According to hybrid DFT (HSE06), the Hᵢ–C_O complex in bixbyite diindium trioxide (in its lowest form at each charge) (remark: not checked against measurements) has a relaxation volume for q = +1, EF at the VBM of 9.1 Å^3, a relaxation volume (charge state +1, electron reservoir at the CBM) of 15.1 Å^3, a lowest (most negative or least positive) strain derivative of the formation energy among defect orientations, (001) biaxial tension, charge state +1, Fermi level at the valence band maximum of -197 meV/%, a largest (most positive) strain derivative of the formation energy among defect orientations, (001) biaxial tension, charge state +1, Fermi level at the valence band maximum of 81 meV/%, a strain derivative of the defect formation energy for uniaxial stress along [110] (tensile strain positive), charge state +1, EF at the VBM, minimum over defect orientations of -124 meV/% and an upper limit over orientations of the formation energy vs. tensile strain slope, uniaxial stress along [110], charge +1, Fermi energy at the valence band edge of 42 meV/%.
At the DFT (PBEsol) level, the Alᵢ defect in beta-trisilicon tetranitride (space group P6₃/m, #176) (in the lowest form on its migration path) (remark: not checked against measurements) shows a relaxation volume for q = +3, EF at the VBM of 1.1 Å^3 and a relaxation volume (charge state +3, electron reservoir at the CBM) of 7.4 Å^3.
According to DFT (r2SCAN), the Ge_Ni defect in dinickel silicide (space group Pnma, #62) (the 4c Ni site whose nearest neighbor is Si at 2.32 Å) has a ΔV_rel, 192-site supercell of 6.2 Å^3, a distance from the point-defect atom to the closest nickel atom of 2.38 Å, a distance of the Ge defect atom from the centre of its site of 0.21 Å and a Bader charge of the Ge defect atom of 0.08 e.
According to hybrid DFT (HSE06), the Agᵢ defect in monoclinic hafnium(IV) oxide (in the lowest form on its migration path) (remark: a rival form or path lies close; not checked against measurements) has a relaxation volume for q = +1, EF at the VBM of 11.1 Å^3 and a relaxation volume (charge state +1, electron reservoir at the CBM) of 11.1 Å^3.
At the DFT (r2SCAN) level, the Rh_Al defect in rhodium aluminide (space group Pm3̄m, #221) shows a ΔV_rel, 108-site supercell of 2.5 Å^3 and a net atomic charge of antisite Rh from Bader analysis of -0.41 e.
At the DFT (r2SCAN) level, the Os_C defect in diamond (carbon) (in its lowest form at each charge) shows a relaxation volume for q = -1, EF at the VBM of 14.7 Å^3, a relaxation volume (charge state -1, electron reservoir at the CBM) of 13.9 Å^3, a dE_f/dε_∥ ((001) biaxial strain, tension positive, charge state -1, EF = E_VBM) of -741 meV/%, a strain derivative of the defect formation energy for uniaxial stress along [110] (tensile strain positive), charge state -1, EF at the VBM, minimum over defect orientations of -382 meV/% and an upper limit over orientations of the formation energy vs. tensile strain slope, uniaxial stress along [110], charge -1, Fermi energy at the valence band edge of -349 meV/%.
At the DFT (r2SCAN) level, a vacant silicon site at a stacking fault lying in the (0001) plane of tantalum disilicide (space group P6₂22, #180) (with a shift of 1/6[2-1-10]) shows a relaxation volume far from the fault of -1.2 Å^3.
According to RPBE, the Mn_Ni defect in beta-nickel monoaluminide (remark: not checked against measurements) has a relaxation volume of 0.8 Å^3, a site-projected magnetic moment at the solute, μ_solute of 0.7 μB, a defect-induced change in total magnetic moment of 1.1 μB, a rate of change of formation energy with (001) in-plane biaxial tensile strain of -5 meV/% and a dE_f/dε (uniaxial stress ∥ [100], tensile ε > 0) of -1 meV/%.
According to hybrid DFT (HSE06), the Fᵢ–F_O complex in indium gallium zinc oxide (space group P2/m, #10) (with its cations ordered, in its lowest form at each charge) (remark: not checked against measurements) has a relaxation volume of the defect with charge 0 of 10.8 Å^3, a strain derivative of the formation energy in charge state 0 under tensile biaxial strain in the (001) plane of -218 meV/% and a strain derivative of the defect formation energy under uniaxial tension along [100], charge state 0 of -58 meV/%.
According to DFT (r2SCAN), the Hᵢ–Hᵢ complex in hafnium(IV) silicate (space group I4₁/amd, #141) (in its lowest form at each charge) (remark: not checked against measurements) has a relaxation volume for q = -2, EF at the VBM of 4.9 Å^3, a relaxation volume (charge state -2, electron reservoir at the CBM) of -3.1 Å^3, a dE_f/dε_∥ ((001) biaxial strain, tension positive, charge state -2, EF = E_VBM) of 40 meV/% and a dE^f/dε under [100] uniaxial tension, charge state -2, EF = EV of 19 meV/%.
At the hybrid DFT (HSE06) level, the Sᵢ defect in diamond cubic elemental silicon (space group Fd3̄m, #227) (in the lowest form on its migration path) (remark: the same calculation in r2SCAN missed its lab check) shows a relaxation volume of the defect with charge 0 of 18.2 Å^3.
According to DD-r²SCAN, the Cd_Al defect in w-aluminium nitride (in its lowest form at each charge) (remark: not checked against measurements) has a relaxation volume for q = +1, EF at the VBM of 10.4 Å^3, a relaxation volume (charge state +1, electron reservoir at the CBM) of 17.4 Å^3, a dE_f/dε_∥ ((001) biaxial strain, tension positive, charge state +1, EF = E_VBM) of -134 meV/%, a strain derivative of the defect formation energy for uniaxial stress along [100] (tensile strain positive), charge state +1, EF at the VBM, minimum over defect orientations of -88 meV/% and an upper limit over orientations of the formation energy vs. tensile strain slope, uniaxial stress along [100], charge +1, Fermi energy at the valence band edge of -28 meV/%.
At the DFT (r2SCAN) level, the Fe_Mo defect in α-moly disilicide (remark: not checked against measurements) shows a relaxation volume of -3.5 Å^3, a site-projected magnetic moment at the solute, μ_solute of 1.8 μB, a defect-induced change in total magnetic moment of 1.9 μB, a rate of change of formation energy with (001) in-plane biaxial tensile strain of 64 meV/% and a dE_f/dε (uniaxial stress ∥ [100], tensile ε > 0) of 24 meV/%.
According to DD-r²SCAN, the Hᵢ–N_O complex in beta-gallium sesquioxide (in its lowest form at each charge) (remark: the pair may not be bound; not checked against measurements) has a relaxation volume for q = +3, EF at the VBM of 7.2 Å^3 and a relaxation volume (charge state +3, electron reservoir at the CBM) of 28.8 Å^3.
At the hybrid DFT (HSE06) level, the W_Hf–F_O complex in ordered Hf₀.₅Zr₀.₅O₂ (space group Pc, #7) (an ordered alloy, in its lowest form at each charge) (remark: not checked against measurements) shows a relaxation volume for q = -1, EF at the VBM of 5.2 Å^3 and a relaxation volume (charge state -1, electron reservoir at the CBM) of 3.4 Å^3.
According to DFT (r2SCAN), the F_O–F_O complex in low quartz (silicon(IV) oxide) (in its lowest form at each charge) (remark: the pair may not be bound; not checked against measurements) has a relaxation volume for q = -2, EF at the VBM of -0.9 Å^3, a relaxation volume (charge state -2, electron reservoir at the CBM) of -30.7 Å^3, a dE_f/dε_∥ ((001) biaxial strain, tension positive, charge state -2, EF = E_VBM) of 5 meV/%, a strain derivative of the defect formation energy for uniaxial stress along [100] (tensile strain positive), charge state -2, EF at the VBM, minimum over defect orientations of -43 meV/% and an upper limit over orientations of the formation energy vs. tensile strain slope, uniaxial stress along [100], charge -2, Fermi energy at the valence band edge of 61 meV/%.
At the DFT (r2SCAN) level, the Alᵢ defect in Au-Al compound AuAl (space group P2₁/m, #11) (cell with β = 92°) shows a ΔV_rel, 240-site supercell of 18.1 Å^3 and a distance from the point-defect atom to the closest aluminum atom of 2.52 Å.
At the DD-r²SCAN level, Mg on Si's site in 4H-SiC (space group P63mc) (in its lowest form at each charge) (remark: not checked against measurements) shows a relaxation volume of the defect with charge 0 of 7.5 Å^3, a strain derivative of the formation energy in charge state 0 under tensile biaxial strain in the (001) plane of -153 meV/% and a strain derivative of the defect formation energy under uniaxial tension along [100], charge state 0 of -61 meV/%.
At the DFT (r2SCAN) level, Pt on Nb's site in NbSi2 (space group P6222) shows a ΔV_rel, 243-site supercell of -2.6 Å^3, a distance from the point-defect atom to the closest silicon atom of 2.63 Å and a Bader charge of the Pt defect atom of -1.06 e.
According to DFT (r2SCAN), B on Si's site in Si2N2O (space group Cmc21) (in its lowest form at each charge) (remark: not checked against measurements) has a relaxation volume of the defect with charge 0 of -9.3 Å^3.
At the DFT (r2SCAN) level, the V_Ti defect in rock-salt titanium(IV) carbide (space group Fm3̄m, #225) (remark: not checked against measurements) shows a relaxation volume of -0.4 Å^3, a rate of change of formation energy with (001) in-plane biaxial tensile strain of 10 meV/% and a dE_f/dε (uniaxial stress ∥ [100], tensile ε > 0) of 4 meV/%.
According to DFT (r2SCAN), the Mg_Al defect in zirconium trialuminide (space group I4/mmm, #139) (the 4d Al site, D023 structure) has a ΔV_rel, 200-site supercell of 5.8 Å^3, a distance from the point-defect atom to the closest aluminum atom of 2.86 Å and a Bader charge of the Mg defect atom of 1.52 e.
At the DFT (PBEsol) level, the Snᵢ defect in monoclinic zirconium(IV) oxide (in the lowest form on its migration path) (remark: a rival form or path lies close; not checked against measurements) shows a relaxation volume of the defect with charge 0 of 21.0 Å^3.
According to DFT (r2SCAN), the Al_Co defect in cobalt monosilicide (space group P2₁3, #198) has a ΔV_rel, 216-site supercell of 6.7 Å^3, a distance from the point-defect atom to the closest silicon atom of 2.44 Å and a Bader charge of the Al defect atom of 2.26 e.
At the DFT (r2SCAN) level, the Liᵢ defect in lithium aluminide (space group Fd3̄m, #227) (remark: a host atom left its site as it relaxed; another form has nearly the same energy) shows a ΔV_rel, 256-site supercell of 17.8 Å^3, a distance from the point-defect atom to the closest lithium atom of 2.10 Å and a Bader charge of the Li defect atom of 0.79 e.
At the hybrid DFT (HSE06) level, the Hᵢ–F_O complex in α-aluminum(III) oxide (in its lowest form at each charge) (remark: not checked against measurements) shows a relaxation volume for q = -2, EF at the VBM of 14.7 Å^3, a relaxation volume (charge state -2, electron reservoir at the CBM) of -1.7 Å^3, a dE_f/dε_∥ ((001) biaxial strain, tension positive, charge state -2, EF = E_VBM) of -677 meV/%, a strain derivative of the defect formation energy for uniaxial stress along [100] (tensile strain positive), charge state -2, EF at the VBM, minimum over defect orientations of -337 meV/% and an upper limit over orientations of the formation energy vs. tensile strain slope, uniaxial stress along [100], charge -2, Fermi energy at the valence band edge of -106 meV/%.
According to DFT (r2SCAN), Al on Si's site in RuSi (space group Pm-3m) has a ΔV_rel, 216-site supercell of 0.5 Å^3, a distance from the point-defect atom to the closest ruthenium atom of 2.56 Å and a Bader charge of the Al defect atom of 2.24 e.
At the DFT (PBEsol) level, Al on Ru's site in hcp Ru (space group P63/mmc) (remark: this method missed its lab check) shows a relaxation volume of 0.7 Å^3, a rate of change of formation energy with (001) in-plane biaxial tensile strain of 11 meV/% and a dE_f/dε (uniaxial stress ∥ [100], tensile ε > 0) of 4 meV/%.
According to DFT (r2SCAN), the Ge_Co defect in cobalt disilicide (space group Fm3̄m, #225) has a ΔV_rel, 192-site supercell of 10.7 Å^3, a distance from the point-defect atom to the closest silicon atom of 2.50 Å and a Bader charge of the Ge defect atom of -0.90 e.
At the RPBE level, the Zn_Ni defect in fluorite-type nickel disilicide (remark: not checked against measurements) shows a relaxation volume of 12.1 Å^3, a rate of change of formation energy with (001) in-plane biaxial tensile strain of -60 meV/% and a dE_f/dε (uniaxial stress ∥ [100], tensile ε > 0) of -18 meV/%.
According to DFT (r2SCAN), the Clᵢ defect in zirconium(III) nitride (space group Fm3̄m, #225) (most stable site, Cl takes a site of N and pushes that atom out, Cl next to 4 N and 6 Zr, host N displaced off the lattice sites) (remark: rough, from a coarse k-mesh) has a relaxation volume of 23.2 Å^3.
According to RPBE, the Rh_W defect in bcc wolfram (remark: the same calculation in PBEsol missed its lab check) has a relaxation volume of -1.4 Å^3, a rate of change of formation energy with (110) in-plane biaxial tensile strain of 30 meV/% and a dE_f/dε (uniaxial stress ∥ [100], tensile ε > 0) of 11 meV/%.